Relaxed structures from a DFT study of these cases:
- HfCl4 adsorbed on a full inhibitor layer of butanethiol (bound by BuSH → C4H9S* + ½ H2; 5.7 per nm²) on bare Ir(111)
- the reaction [C4H9S]* + HfCl4 → Cl* + [C4H9S]HfCl3 at a full inhibitor layer of butanethiol (bound by BuSH → C4H9S* + ½ H2; 5.7 per nm²) on bare Ir(111)
- HfCl4 adsorbed on a full inhibitor layer of butanethiol (bound by BuSH → C4H9S* + ½ H2; 5.7 per nm²), less one molecule per cell, on bare Ir(111)
- the reaction HfCl4 → HfCl3* + Cl* at a full inhibitor layer of butanethiol (bound by BuSH → C4H9S* + ½ H2; 5.7 per nm²), less one molecule per cell, on bare Ir(111)
- the reaction [C4H9S]* + HfCl4 → Cl* + [C4H9S]HfCl3 at a full inhibitor layer of butanethiol (bound by BuSH → C4H9S* + ½ H2; 5.7 per nm²), less one molecule per cell, on bare Ir(111)

They can include metastable forms and reference structures, such as a clean host or a free molecule. Learned potentials proposed many of the starting structures, and made any amorphous part.

A slab (C32H72Ir100S8), relaxed in r2SCAN+rVV10 with the first 50 atoms held:
212
Lattice="13.5546 0 0 -6.7773 11.7386 0 0 0 27.5" pbc="T T F"
Ir 0 1.565 6
Ir 2.711 1.565 6
Ir 5.422 1.565 6
Ir 8.133 1.565 6
Ir 10.844 1.565 6
Ir -1.355 3.913 6
Ir 1.356 3.913 6
Ir 4.066 3.913 6
Ir 6.777 3.913 6
Ir 9.488 3.913 6
Ir -2.711 6.261 6
Ir 0 6.261 6
Ir 2.711 6.261 6
Ir 5.422 6.261 6
Ir 8.133 6.261 6
Ir -4.066 8.608 6
Ir -1.355 8.608 6
Ir 1.356 8.608 6
Ir 4.066 8.608 6
Ir 6.777 8.608 6
Ir -5.422 10.956 6
Ir -2.711 10.956 6
Ir 0 10.956 6
Ir 2.711 10.956 6
Ir 5.422 10.956 6
Ir 1.355 0.783 8.213
Ir 4.066 0.783 8.213
Ir 6.777 0.783 8.213
Ir 9.488 0.783 8.213
Ir 12.199 0.783 8.213
Ir 0 3.13 8.213
Ir 2.711 3.13 8.213
Ir 5.422 3.13 8.213
Ir 8.133 3.13 8.213
Ir 10.844 3.13 8.213
Ir -1.356 5.478 8.213
Ir 1.355 5.478 8.213
Ir 4.066 5.478 8.213
Ir 6.777 5.478 8.213
Ir 9.488 5.478 8.213
Ir -2.711 7.826 8.213
Ir 0 7.826 8.213
Ir 2.711 7.826 8.213
Ir 5.422 7.826 8.213
Ir 8.133 7.826 8.213
Ir -4.066 10.174 8.213
Ir -1.355 10.174 8.213
Ir 1.355 10.174 8.213
Ir 4.066 10.174 8.213
Ir 6.777 10.174 8.213
Ir 0.003 0.003 10.371
Ir 2.712 0.009 10.424
Ir 5.429 0.013 10.433
Ir 8.134 -0.001 10.36
Ir -1.352 2.346 10.387
Ir 1.347 2.349 10.426
Ir 4.068 2.343 10.391
Ir 6.789 2.346 10.402
Ir 9.484 2.344 10.407
Ir -2.708 4.694 10.375
Ir 0.008 4.701 10.424
Ir 2.719 4.712 10.402
Ir 5.435 4.684 10.388
Ir -4.064 7.044 10.382
Ir -1.35 7.044 10.387
Ir 1.362 7.049 10.385
Ir 4.073 7.046 10.38
Ir 6.79 7.035 10.37
Ir -5.409 9.39 10.385
Ir -2.713 9.386 10.438
Ir -0.003 9.395 10.4
Ir 2.723 9.394 10.399
Ir 5.418 9.391 10.405
Ir 4.069 11.734 10.438
Ir 8.138 4.693 10.452
Ir 4.082 3.964 12.523
Ir -2.711 6.245 12.519
Ir 5.458 6.249 12.535
Ir 1.355 8.622 12.504
Ir 6.756 8.608 12.499
Ir 8.143 1.549 12.576
Ir -0.017 1.55 12.618
Ir 10.828 1.58 12.611
Ir 1.342 3.945 12.621
Ir 9.498 3.928 12.626
Ir -1.315 3.953 12.557
Ir -0.002 6.259 12.649
Ir 2.731 6.28 12.646
Ir -5.38 10.943 12.574
Ir -0.027 10.937 12.613
Ir 2.752 10.923 12.615
Ir 5.443 10.937 12.606
Ir -2.714 10.96 12.58
Ir 2.695 1.547 12.663
Ir 5.397 1.583 12.665
Ir 6.78 3.935 12.653
Ir 8.139 6.268 12.654
Ir -4.078 8.614 12.689
Ir -1.385 8.597 12.664
Ir 4.092 8.599 12.655
S 1.319 11.68 14.286
S 13.351 0.055 14.435
S 2.409 3.035 14.425
S 10.688 3.044 14.407
S 3.677 7.284 14.521
S -0.491 7.522 14.523
S 6.253 2.743 14.559
S 8.748 7.418 14.581
H 6.791 8.854 14.788
H -2.497 6.244 15.063
H 1.988 8.857 15.23
H 5.453 0.178 15.332
H 11.123 0.274 15.368
C 7.262 8.102 15.442
H 0.235 2.8 15.461
H 4.752 4.453 15.482
H 6.562 7.267 15.534
H 8.636 2.713 15.644
C -1.608 6.553 15.621
C 2.503 8.036 15.734
H -1.023 10.257 15.761
C 5.287 11.649 15.782
C 9.687 2.736 15.94
C 1.254 2.788 15.852
C 5.212 3.536 15.857
H -1.032 5.651 15.852
H 5.203 10.564 15.889
H 1.769 7.261 15.958
C 0.666 11.553 16.037
H 4.42 2.815 16.074
C -0.824 11.287 16.075
H 1.476 1.797 16.257
H 9.988 1.751 16.307
H 1.28 4.859 16.427
H 7.704 0.772 16.496
H 1.26 10.76 16.499
H 3.376 0.205 16.631
H 9.548 4.765 16.628
H -2.581 8.192 16.606
H 4.002 9.215 16.731
H -5.094 9.4 16.665
C 7.62 8.706 16.788
C 1.51 3.883 16.874
H 6.768 4.596 16.915
C -1.965 7.326 16.875
H 12.401 1.657 16.989
C 10.009 3.823 16.95
H 11.092 3.999 16.957
C 3.229 8.483 16.989
C 12.47 0.568 17.083
C 6.076 3.761 17.088
H 2.575 3.905 17.127
H 6.772 9.316 17.128
H 4.608 6.851 17.159
H -0.244 8.589 17.2
H -3.164 10.301 17.198
H -0.032 0.343 17.296
H 6.701 2.875 17.251
C -2.937 11.345 17.422
C -1.43 11.568 17.447
H -2.598 6.676 17.492
H 8.727 7.002 17.478
H 2.507 9.012 17.628
H 5.565 0.866 17.731
H -0.034 6.938 17.73
C -0.757 7.763 17.702
C 3.843 7.334 17.776
C 7.936 7.66 17.85
H -0.367 3.802 17.936
H 3.07 6.576 17.951
H 7.051 7.028 17.992
H 10.564 0.301 18.064
C 0.7 3.675 18.154
H 4.595 4.879 18.18
H -0.962 10.935 18.21
C 11.624 0.097 18.264
C 5.24 4.011 18.341
H 8.48 3.328 18.383
C 9.563 3.463 18.363
H 4.927 10.747 18.353
H -3.408 11.597 18.376
H 0.819 2.636 18.482
H 4.567 3.157 18.488
H 9.998 2.497 18.638
H 5.244 8.504 18.946
H 0.994 5.657 19.004
H 9.53 5.487 19.141
C 4.444 7.776 19.102
C -1.135 8.162 19.121
H -4.284 8.865 19.056
H -1.868 8.972 19.119
C 8.352 8.284 19.174
C 1.118 4.608 19.283
C 9.97 4.517 19.384
H -2.498 4.643 19.402
H 11.981 1.84 19.51
H 2.17 4.459 19.538
H 6.781 5.049 19.465
H 7.58 8.962 19.547
C 12.048 0.751 19.573
C 6.082 4.218 19.593
H 4.87 6.935 19.653
H -1.581 7.319 19.657
H 3.689 8.247 19.739
H -0.267 8.501 19.691
H 13.086 0.501 19.809
H 6.67 3.327 19.825
H 8.53 7.53 19.943
H 0.526 4.434 20.184
H 11.426 0.424 20.408
H 9.647 4.248 20.392
H 5.457 4.436 20.461

A slab (C32Cl4H72HfIr100S8), relaxed in r2SCAN+rVV10 with the first 50 atoms held:
217
Lattice="13.5546 0 0 -6.7773 11.7386 0 0 0 30" pbc="T T F"
Ir 0 1.565 6
Ir 2.711 1.565 6
Ir 5.422 1.565 6
Ir 8.133 1.565 6
Ir 10.844 1.565 6
Ir -1.355 3.913 6
Ir 1.356 3.913 6
Ir 4.066 3.913 6
Ir 6.777 3.913 6
Ir 9.488 3.913 6
Ir -2.711 6.261 6
Ir 0 6.261 6
Ir 2.711 6.261 6
Ir 5.422 6.261 6
Ir 8.133 6.261 6
Ir -4.066 8.608 6
Ir -1.355 8.608 6
Ir 1.356 8.608 6
Ir 4.066 8.608 6
Ir 6.777 8.608 6
Ir -5.422 10.956 6
Ir -2.711 10.956 6
Ir 0 10.956 6
Ir 2.711 10.956 6
Ir 5.422 10.956 6
Ir 1.355 0.783 8.213
Ir 4.066 0.783 8.213
Ir 6.777 0.783 8.213
Ir 9.488 0.783 8.213
Ir 12.199 0.783 8.213
Ir 0 3.13 8.213
Ir 2.711 3.13 8.213
Ir 5.422 3.13 8.213
Ir 8.133 3.13 8.213
Ir 10.844 3.13 8.213
Ir -1.356 5.478 8.213
Ir 1.355 5.478 8.213
Ir 4.066 5.478 8.213
Ir 6.777 5.478 8.213
Ir 9.488 5.478 8.213
Ir -2.711 7.826 8.213
Ir 0 7.826 8.213
Ir 2.711 7.826 8.213
Ir 5.422 7.826 8.213
Ir 8.133 7.826 8.213
Ir -4.066 10.174 8.213
Ir -1.355 10.174 8.213
Ir 1.355 10.174 8.213
Ir 4.066 10.174 8.213
Ir 6.777 10.174 8.213
Ir 0.008 0.007 10.368
Ir 2.718 0.021 10.438
Ir 5.437 0.03 10.42
Ir 8.136 0.004 10.371
Ir 10.841 0.016 10.446
Ir -1.348 2.347 10.387
Ir 1.359 2.348 10.384
Ir 4.063 2.345 10.397
Ir 6.783 2.344 10.384
Ir 9.506 2.339 10.401
Ir -2.699 4.693 10.384
Ir 0.014 4.7 10.415
Ir 2.728 4.699 10.382
Ir 5.444 4.697 10.401
Ir 8.143 4.692 10.411
Ir -4.065 7.047 10.36
Ir -1.358 7.035 10.418
Ir 1.368 7.048 10.379
Ir 6.783 7.047 10.427
Ir 4.076 7.051 10.354
Ir -5.411 9.396 10.423
Ir -2.706 9.379 10.437
Ir -0.002 9.397 10.397
Ir 2.728 9.397 10.406
Ir 5.43 9.397 10.436
Ir 0.028 1.569 12.536
Ir 8.14 1.559 12.528
Ir -1.31 3.927 12.548
Ir 4.069 3.918 12.51
Ir 1.358 8.611 12.517
Ir 1.354 3.918 12.611
Ir 6.787 3.919 12.609
Ir 9.486 3.887 12.588
Ir -2.709 6.245 12.581
Ir 0.009 6.237 12.614
Ir 5.44 6.236 12.6
Ir 8.127 6.236 12.566
Ir 2.701 6.255 12.583
Ir -4.062 8.641 12.613
Ir 4.049 8.633 12.601
Ir 6.771 8.651 12.628
Ir 2.678 10.941 12.638
Ir -5.403 10.967 12.619
Ir -2.678 10.954 12.594
Ir -0.027 10.955 12.635
Ir 5.441 10.961 12.594
Ir 5.423 1.585 12.667
Ir -1.351 8.582 12.665
Ir 2.684 1.539 12.842
Ir 10.839 1.549 12.904
S 4.016 7.028 14.249
S 9.406 6.956 14.301
S 12.113 0.412 14.522
S 6.335 2.764 14.524
S 2.234 3.067 14.547
S 10.547 3.239 14.495
S -0.251 7.473 14.536
S 1.292 11.365 14.47
Cl 6.694 8.633 14.98
Hf -3.666 11.301 15.02
H 5.504 4.836 15.398
H -2.067 6.136 15.41
H 0.105 3.501 15.54
H -0.489 5.382 15.602
H 7.549 6.257 15.624
H 3.479 11.05 15.598
H 0.515 1.79 15.712
C 0.9 2.802 15.81
H 8.557 3.081 15.841
H 4.392 3.499 15.767
C 5.435 3.809 15.76
C -1.051 6.305 15.763
H 0.162 9.681 15.756
H 5.037 10.216 15.765
H 8.992 5.244 15.895
C 8.613 6.266 15.861
H 2.426 7.342 15.949
C 1.075 10.247 15.936
C 4.526 11.178 15.863
H 9.513 1.61 15.958
C 9.57 2.699 15.976
H 3.155 5.726 16.031
C 3.374 6.797 15.968
Cl -2.564 9.468 16.044
H 1.926 9.561 15.98
Cl 4.351 0.98 16.468
Cl -5.565 11.229 16.466
H 4.658 8.287 16.831
H 6.966 0.166 16.946
H 8.633 8.122 16.912
H 5.229 6.651 17.027
C 4.326 7.27 17.046
C 6.099 3.613 17.119
H 10.362 4.338 17.125
C 8.93 7.085 17.088
C 11.529 0.054 17.232
H 12.486 0.582 17.243
H 6.479 2.589 17.201
H 11.293 2.868 17.245
C 1.487 3.068 17.184
C 10.267 3.248 17.21
H 2.043 4.015 17.172
H 6.968 4.275 17.197
C -1.019 6.712 17.223
C 0.939 11.136 17.16
H -3.549 7.096 17.266
H 2.215 2.287 17.418
H -1.541 7.659 17.373
H 1.882 11.659 17.357
H 10.758 0.791 17.452
H 0.894 7.646 17.464
H 0.933 5.9 17.627
H -1.611 5.952 17.756
C 0.348 6.792 17.877
H -0.287 3.919 18.068
H 7.139 6.543 18.15
H 5.588 10.042 18.123
H 4.319 3.158 18.216
H 4.708 4.863 18.186
H -0.396 9.797 18.168
H -0.125 2.189 18.303
C 0.438 3.127 18.288
C 5.148 3.868 18.284
C 8.219 6.562 18.331
H 3.841 10.157 18.298
C 4.77 10.74 18.332
C 3.671 7.22 18.427
C 0.51 10.366 18.403
C 9.548 2.917 18.514
H 8.538 3.334 18.491
H 8.519 5.526 18.525
H 3.127 6.276 18.548
H 2.911 8.007 18.481
H 9.415 1.833 18.604
H 1.281 9.635 18.674
H 6.21 0.253 19.33
C 0.223 6.933 19.387
H 5.278 8.276 19.439
H 8.203 8.457 19.377
C 8.524 7.427 19.547
C 1.078 3.364 19.65
C 5.833 3.734 19.637
H 5.343 6.527 19.621
C 4.666 7.382 19.568
H -0.362 7.819 19.646
C 0.24 11.298 19.576
C 10.308 3.446 19.723
H 1.656 4.293 19.651
H 6.65 4.454 19.743
H 10.448 4.529 19.652
H -3.955 7.447 19.745
C 4.946 11.356 19.712
H 7.904 0.149 19.824
H 12.662 0.176 19.769
H 6.257 2.734 19.761
H 11.299 2.99 19.79
H -0.286 6.064 19.813
H 10.909 0.311 19.94
H 1.76 2.549 19.903
H 1.195 7.021 19.876
H 0.329 3.437 20.442
H 8.023 7.056 20.443
H 5.131 3.904 20.456
H 4.155 7.459 20.53
H 4.963 10.595 20.494
H -0.053 10.744 20.47
H 9.777 3.239 20.653

A slab (C32Cl4H72HfIr100S8), relaxed in r2SCAN+rVV10 with the first 50 atoms held:
217
Lattice="13.5546 0 0 -6.7773 11.7386 0 0 0 30" pbc="T T F"
Ir 0 1.565 6
Ir 2.711 1.565 6
Ir 5.422 1.565 6
Ir 8.133 1.565 6
Ir 10.844 1.565 6
Ir -1.355 3.913 6
Ir 1.356 3.913 6
Ir 4.066 3.913 6
Ir 6.777 3.913 6
Ir 9.488 3.913 6
Ir -2.711 6.261 6
Ir 0 6.261 6
Ir 2.711 6.261 6
Ir 5.422 6.261 6
Ir 8.133 6.261 6
Ir -4.066 8.608 6
Ir -1.355 8.608 6
Ir 1.356 8.608 6
Ir 4.066 8.608 6
Ir 6.777 8.608 6
Ir -5.422 10.956 6
Ir -2.711 10.956 6
Ir 0 10.956 6
Ir 2.711 10.956 6
Ir 5.422 10.956 6
Ir 1.355 0.783 8.213
Ir 4.066 0.783 8.213
Ir 6.777 0.783 8.213
Ir 9.488 0.783 8.213
Ir 12.199 0.783 8.213
Ir 0 3.13 8.213
Ir 2.711 3.13 8.213
Ir 5.422 3.13 8.213
Ir 8.133 3.13 8.213
Ir 10.844 3.13 8.213
Ir -1.356 5.478 8.213
Ir 1.355 5.478 8.213
Ir 4.066 5.478 8.213
Ir 6.777 5.478 8.213
Ir 9.488 5.478 8.213
Ir -2.711 7.826 8.213
Ir 0 7.826 8.213
Ir 2.711 7.826 8.213
Ir 5.422 7.826 8.213
Ir 8.133 7.826 8.213
Ir -4.066 10.174 8.213
Ir -1.355 10.174 8.213
Ir 1.355 10.174 8.213
Ir 4.066 10.174 8.213
Ir 6.777 10.174 8.213
Ir 0.009 0.005 10.372
Ir 2.719 0.025 10.428
Ir 5.435 0.03 10.43
Ir 8.134 0.006 10.372
Ir 10.839 0.018 10.445
Ir 4.067 2.345 10.397
Ir 6.784 2.344 10.384
Ir 9.503 2.34 10.401
Ir -1.352 2.35 10.383
Ir 1.358 2.351 10.38
Ir -2.7 4.695 10.385
Ir 0.017 4.698 10.413
Ir 2.728 4.697 10.381
Ir 5.445 4.695 10.401
Ir 8.142 4.693 10.417
Ir -4.065 7.045 10.359
Ir -1.358 7.035 10.415
Ir 1.369 7.048 10.378
Ir 4.076 7.049 10.353
Ir 6.784 7.043 10.429
Ir -5.412 9.393 10.425
Ir -2.704 9.372 10.425
Ir -0.003 9.398 10.398
Ir 2.727 9.398 10.405
Ir 5.427 9.396 10.433
Ir 0.022 1.571 12.529
Ir 8.134 1.557 12.529
Ir -1.311 3.924 12.541
Ir 4.069 3.916 12.51
Ir 1.355 8.609 12.514
Ir 1.355 3.915 12.61
Ir 6.786 3.912 12.606
Ir 9.492 3.885 12.589
Ir -2.709 6.245 12.58
Ir 0.008 6.234 12.611
Ir 2.699 6.25 12.581
Ir 5.437 6.235 12.597
Ir 8.125 6.234 12.579
Ir -4.064 8.649 12.605
Ir 4.047 8.628 12.597
Ir 6.767 8.656 12.634
Ir 2.678 10.939 12.639
Ir -5.411 10.969 12.589
Ir -2.687 10.953 12.579
Ir -0.026 10.953 12.648
Ir 5.429 10.96 12.593
Ir 5.41 1.58 12.734
Ir -1.35 8.581 12.658
Ir 2.677 1.545 12.838
Ir 10.843 1.544 12.921
S 4 7.035 14.248
S 9.422 6.996 14.283
S 12.077 0.368 14.548
S 6.34 2.793 14.544
S 10.516 3.229 14.51
S -0.26 7.457 14.534
S 1.314 11.337 14.479
S 2.206 3.061 14.569
Cl 6.627 8.657 14.988
Hf -3.3 11.59 15.035
H 5.525 4.914 15.312
H -2.089 6.131 15.379
H 0.059 3.513 15.502
H 4.061 10.298 15.509
H -0.522 5.374 15.607
H 0.434 1.794 15.657
C 5.459 3.912 15.738
H 0.375 9.511 15.738
H 9.029 1.781 15.792
C 0.834 2.797 15.786
H 4.416 3.607 15.784
H 7.745 6.183 15.753
C -1.082 6.3 15.751
C 9.443 2.778 15.946
H 8.611 3.481 15.902
H 2.363 7.368 15.9
C 4.314 11.29 15.884
H 10.18 0.14 15.995
C 8.794 6.408 15.951
C 3.333 6.868 15.964
Cl -2.267 9.694 16.024
C 1.17 10.221 15.951
H 9.352 5.483 16.125
H 3.163 5.792 16.082
H 2.116 9.686 16.068
Cl -5.344 11.26 16.132
Cl 4.429 1.187 16.757
H 8.528 8.37 16.753
H 4.488 8.476 16.808
H -0.039 11.722 16.875
H 5.202 6.902 17.01
C 4.245 7.434 17.032
C 6.149 3.802 17.096
H 7.012 4.475 17.122
C 8.967 7.419 17.059
H 5.852 10.445 17.121
C 0.828 11.107 17.135
H 12.51 0.439 17.232
H 6.542 2.789 17.23
C 10.259 2.936 17.215
C 1.372 3.032 17.185
H 10.799 3.892 17.178
H 1.943 3.969 17.214
C -1.07 6.719 17.208
H -3.531 7.607 17.241
C 5.13 11.265 17.168
H 8.43 0.061 17.335
H 11.036 2.164 17.258
H -1.548 7.692 17.335
H 2.078 2.236 17.438
H 0.868 7.582 17.479
H 0.847 5.837 17.639
H -1.712 5.997 17.737
C 0.289 6.748 17.884
H -0.424 3.901 18.009
H 7.254 6.7 18.147
H -0.315 2.163 18.195
C 0.272 3.086 18.24
H 4.347 3.468 18.208
H 4.85 5.143 18.157
H -0.333 9.653 18.19
C 5.221 4.123 18.262
C 8.305 6.941 18.348
H 8.657 3.696 18.421
C 3.61 7.337 18.419
H 3.732 10.209 18.435
C 0.506 10.322 18.4
C 4.292 11.151 18.436
H 10.317 0.209 18.456
H 8.844 1.966 18.528
C 9.408 2.904 18.48
H 2.789 8.056 18.484
H 3.15 6.351 18.552
H 8.777 6.009 18.686
H 1.357 9.688 18.676
H 7.914 8.924 19.114
H 6.072 0.133 19.298
C 0.156 6.891 19.394
C 8.392 7.997 19.441
H 5.141 8.534 19.377
C 4.614 7.592 19.534
C 0.843 3.261 19.64
C 5.907 3.958 19.611
H 5.365 6.802 19.575
C 0.151 11.245 19.559
H 12.433 0.484 19.734
H 6.262 2.933 19.741
C 10.244 3.084 19.739
H 10.784 4.035 19.714
H 1.439 4.176 19.707
H 6.772 4.622 19.702
H -0.397 7.797 19.652
H -4.121 8.233 19.672
H 5.953 10.495 19.676
C 5.162 11.249 19.683
H 7.766 0.166 19.807
H 10.986 2.288 19.837
H -0.388 6.04 19.814
H 1.495 2.423 19.898
H 1.128 6.941 19.889
H 0.055 3.321 20.393
H 5.226 4.184 20.435
H 7.906 7.668 20.361
H 4.125 7.64 20.51
H -0.105 10.681 20.458
H 9.622 3.076 20.636
H 4.579 11.117 20.597

A slab (C32H72Ir100S8), relaxed in r2SCAN+rVV10 with the first 50 atoms held:
212
Lattice="13.5546 0 0 -6.7773 11.7386 0 0 0 27.5" pbc="T T F"
Ir 0 1.565 6
Ir 2.711 1.565 6
Ir 5.422 1.565 6
Ir 8.133 1.565 6
Ir 10.844 1.565 6
Ir -1.355 3.913 6
Ir 1.356 3.913 6
Ir 4.066 3.913 6
Ir 6.777 3.913 6
Ir 9.488 3.913 6
Ir -2.711 6.261 6
Ir 0 6.261 6
Ir 2.711 6.261 6
Ir 5.422 6.261 6
Ir 8.133 6.261 6
Ir -4.066 8.608 6
Ir -1.355 8.608 6
Ir 1.356 8.608 6
Ir 4.066 8.608 6
Ir 6.777 8.608 6
Ir -5.422 10.956 6
Ir -2.711 10.956 6
Ir 0 10.956 6
Ir 2.711 10.956 6
Ir 5.422 10.956 6
Ir 1.355 0.783 8.213
Ir 4.066 0.783 8.213
Ir 6.777 0.783 8.213
Ir 9.488 0.783 8.213
Ir 12.199 0.783 8.213
Ir 0 3.13 8.213
Ir 2.711 3.13 8.213
Ir 5.422 3.13 8.213
Ir 8.133 3.13 8.213
Ir 10.844 3.13 8.213
Ir -1.356 5.478 8.213
Ir 1.355 5.478 8.213
Ir 4.066 5.478 8.213
Ir 6.777 5.478 8.213
Ir 9.488 5.478 8.213
Ir -2.711 7.826 8.213
Ir 0 7.826 8.213
Ir 2.711 7.826 8.213
Ir 5.422 7.826 8.213
Ir 8.133 7.826 8.213
Ir -4.066 10.174 8.213
Ir -1.355 10.174 8.213
Ir 1.355 10.174 8.213
Ir 4.066 10.174 8.213
Ir 6.777 10.174 8.213
Ir 2.698 0.012 10.423
Ir 5.416 -0.001 10.381
Ir 8.14 0.016 10.417
Ir 1.344 2.337 10.406
Ir 4.055 2.349 10.369
Ir 9.497 2.349 10.414
Ir 12.196 2.326 10.45
Ir 6.785 2.352 10.368
Ir -0.005 4.681 10.394
Ir 2.715 4.703 10.411
Ir 5.427 4.687 10.404
Ir 8.143 4.691 10.448
Ir 10.844 4.683 10.387
Ir -4.064 7.047 10.376
Ir -1.356 7.047 10.372
Ir 1.363 7.047 10.401
Ir 4.062 7.041 10.376
Ir 6.787 7.03 10.383
Ir -5.417 9.404 10.408
Ir -2.721 9.382 10.419
Ir 0.004 9.386 10.379
Ir 5.413 9.375 10.401
Ir 4.06 11.736 10.392
Ir 6.773 11.735 10.383
Ir 2.702 9.384 10.453
Ir 5.411 1.516 12.53
Ir 1.309 3.946 12.536
Ir -0.001 6.223 12.536
Ir 5.454 6.243 12.54
Ir -2.674 6.283 12.519
Ir 6.742 8.616 12.527
Ir 5.403 10.9 12.539
Ir -0.03 10.988 12.53
Ir 10.85 1.485 12.641
Ir 2.744 1.593 12.643
Ir 8.088 1.598 12.622
Ir 4.069 3.931 12.604
Ir 6.761 3.924 12.596
Ir 9.551 3.96 12.642
Ir 2.7 6.253 12.649
Ir 8.135 6.27 12.629
Ir -4.071 8.634 12.643
Ir -1.376 8.63 12.617
Ir 1.292 8.64 12.638
Ir -5.418 10.956 12.645
Ir -2.711 10.96 12.557
Ir 0.01 1.561 12.657
Ir -1.331 3.925 12.656
Ir 4.074 8.592 12.656
Ir 2.695 10.946 12.657
S 0.354 0.146 14.491
S 7.013 2.662 14.509
S 3.524 2.793 14.519
S 3.751 7.209 14.494
S 8.823 7.422 14.513
S -0.124 8.387 14.521
S 9.887 0.443 14.56
S 10.951 3.781 14.571
H -2.153 6.151 14.983
H -2.208 10.376 15.033
H 0.271 10.733 15.02
H 8.337 4.57 15.151
H 2.242 4.731 15.186
H 6.562 7.311 15.34
H 1.359 3.242 15.548
H 2.394 8.914 15.508
H 4.916 10.741 15.454
H 2.38 0.914 15.594
C 2.339 3.722 15.593
C -2.477 5.301 15.592
H 7.225 8.941 15.571
C -0.2 9.903 15.569
C 7.681 3.917 15.723
C 7.442 7.874 15.658
C 2.695 7.921 15.84
C 1.407 0.577 15.95
H 10.062 5.511 15.93
H 1.805 7.289 15.908
C 4.116 11.355 15.87
H 6.779 4.486 15.982
C -1.621 10.254 15.956
H 5.671 0.575 16.23
H 12.237 1.202 16.407
H 0.888 1.41 16.433
H -0.514 5.078 16.446
H 0.419 9.671 16.442
H 3.38 10.703 16.351
H -2.084 9.427 16.51
H -4.516 10.427 16.52
H 9.111 2.611 16.611
H 4.072 0.165 16.773
C 11.377 0.68 16.84
C -1.556 5.106 16.784
C -1.675 11.544 16.764
H 10.6 1.444 16.942
C 8.351 3.324 16.942
H 3.929 4.204 16.943
H 7.346 10.6 16.948
C -5.255 11.138 16.905
C 2.94 3.73 16.989
H 8.321 6.438 16.977
C 7.911 7.454 17.046
H 4.369 8.555 17.024
C 3.46 7.954 17.144
H 3.113 2.7 17.327
H -1.763 4.141 17.267
H -1.547 7.194 17.296
H 6.84 1.878 17.398
H 3.791 6.941 17.403
H 8.742 8.091 17.367
H 8.893 4.129 17.46
H 1.874 5.476 17.631
H 5.983 6.832 17.736
C -1.769 6.239 17.789
C 7.399 2.656 17.922
C 2.068 4.461 17.999
H -2.834 6.274 18.05
H 2.316 9.543 18.042
H 1.09 3.971 18.06
C 6.814 7.444 18.1
C 11.706 0.162 18.235
H 6.411 8.455 18.232
H -0.106 11.166 18.232
H 5.736 11.161 18.19
C -1.176 11.388 18.195
H 2.814 0.435 18.298
H 6.656 3.39 18.262
C 2.619 8.518 18.286
C -4.888 11.59 18.319
H 1.689 7.942 18.37
H 4.055 11.37 18.634
H 1.113 0.533 18.681
H -1.7 10.571 18.7
H 5.44 0.559 18.778
H 8.828 1.282 18.792
H -0.642 1.885 18.77
H 0.125 6.168 18.844
H -3.973 9.726 18.946
C 8.131 2.06 19.116
C -0.942 6.105 19.059
C 12.081 1.301 19.175
H 11.239 1.986 19.303
H 3.688 5.008 19.33
H 7.651 5.861 19.314
C -4.739 10.427 19.288
C 2.71 4.521 19.377
C 7.308 6.893 19.431
H -5.677 9.872 19.379
H -1.123 5.142 19.546
H 8.711 2.825 19.64
C 3.361 8.502 19.615
H 4.286 9.081 19.553
H 7.444 1.611 19.835
H 2.863 3.516 19.779
H -1.185 6.893 19.775
H 8.148 7.477 19.815
H 3.63 7.482 19.898
H 2.093 5.075 20.088
H 12.374 0.939 20.162
H 6.521 6.901 20.187
H -4.456 10.77 20.284
H 2.755 8.925 20.419
